MS2 predicts that orthorhombic Pb4SeTeS2 in Cmmm (remark: doubtful: it includes the strain energy of another functional's geometry) has an enthalpy of mixing ΔH_mix from the Cmmm end members Pb4SeTe3 and Pb4SeS3 of 37.56 meV/atom.